crystal & space group & system & theory & remark & net moment [μB/atom] \\
\hline
AuO2F6 & P-1 & at 2 GPa & rev-vdW-DF2 & - & 0.11 \\
tetragonal Ag$_{3}$AuTi$_{2}$ & P4mm & on the lattice of Sc2AuAg3 & HSEsol & - & 0.26 \\
Sr2Cr3As2O2 & I-4m2 & -1% biaxial strain in the (001) plane & LDA & - & 0.37 \\
trigonal Al$_{2}$Fe$_{7}$ & P$\bar{3}$m1 & +3.6% biaxial strain in the (0001) plane, other dimensions held & r²SCAN+rVV10 & - & 1.99 \\
cubic AlRuSr$_{2}$O$_{6}$ & Fm$\bar{3}$m & +1% biaxial strain in the (001) plane & r2SCAN & not the ground state & 0.30 \\
cubic InPd$_{2}$Mn & Fm$\bar{3}$m & at 10 GPa & TPSS & - & 1.04 \\
orthorhombic VCaO$_{3}$ & Cmcm & - & MVS & - & 0.20 \\
paramontroseite VO$_{2}$ & Pnma & +2.4% biaxial strain in the (010) plane & PBEsol & - & 0.33 \\
ZrWCoSi2 & I-4m2 & - & r²SCAN+rVV10 & - & 0.43 \\
trigonal MoNbSeTe$_{3}$ & P3m1 & +3% biaxial strain in the (0001) plane & PBEsol+SOC & - & 0.01 \\
CaMo2O4 & I41/amd & +2.4% uniaxial strain along [100] & r²SCANh & - & 0.00 \\
VF2Cl2 & P2/c & at 4.5 GPa & HISS & - & 0.20 \\